Simulation summary

amorphous In-Ga-O with In:Ga = 1:2, O atom (bonded to 3 Ga; 2.46 Å from the defect) at interstitial H (charge -1; as a hydroxyl; nearest metals Ga at 2.3 Å, Ga at 2.4 Å, Ga at 2.6 Å, Ga at 3.0 Å and In at 3.3 Å); HSE06 on r2SCAN geometries (remark: such values missed their lab check; a learned potential made the glass; metals trap two of the electrons, and in HSE06 such forms are almost never as stable as charge +1); C_Q(¹⁷O): 6.91 MHz
amorphous InGaZnO4 (cooled at 3 K/ps), O atom (bonded to 1 In and 3 Zn; 3.78 Å from the defect) at interstitial H (charge -1; as a hydroxyl; nearest metals Ga at 2.3 Å, Zn at 2.4 Å, Zn at 2.5 Å, Zn at 2.6 Å and In at 2.6 Å); DFT-r2SCAN (remark: such values missed their lab check; a learned potential made the glass; it may ionize in a larger cell; metals trap two of the electrons, and in HSE06 such forms are almost never as stable as charge +1); C_Q(¹⁷O): 2.26 MHz; quadrupolar asymmetry: 0.83
amorphous Ga-Zn-O with Ga:Zn = 1:1, O atom (bonded to 2 Ga and 2 Zn; 3.55 Å from the defect) at interstitial H (charge -1; as a hydroxyl; nearest metals Zn at 2.6 Å, Ga at 2.6 Å, Zn at 2.7 Å, Zn at 2.8 Å and Ga at 2.9 Å); HSE06 on r2SCAN geometries (remark: such values missed their lab check; a learned potential made the glass; metals trap two of the electrons; the sign means little, as η is near 1); C_Q(¹⁷O): -2.76 MHz
amorphous indium gallium zinc oxide with an atomic ratio of In:Ga:Zn = 1:4:1, O atom (bonded to 1 In, 2 Ga and 1 Zn; 2.69 Å from the defect) at an O vacancy holding two H (charge 0; as two H on metals; the missing O was bonded to 3 Ga and 1 Zn; nearest metals Ga at 1.7 Å, Ga at 2.0 Å, Ga at 2.4 Å, Zn at 2.7 Å and Ga at 3.5 Å); HSE06 on r2SCAN geometries (remark: such values missed their lab check; a learned potential made the glass; the sign means little, as η is near 1); C_Q(¹⁷O): 2.62 MHz
amorphous Ga-Zn-O with Ga:Zn = 5:1, O atom (bonded to 2 Ga and 1 Zn; 2.71 Å from the defect) at an O vacancy holding one H (charge -1; as H on metal; the missing O was bonded to 3 Ga; nearest metals Ga at 1.6 Å, Ga at 2.1 Å, Ga at 2.2 Å, Zn at 3.2 Å and Ga at 3.6 Å); HSE06 on r2SCAN geometries (remark: such values missed their lab check; a learned potential made the glass; metals trap two of the electrons); C_Q(¹⁷O): 5.93 MHz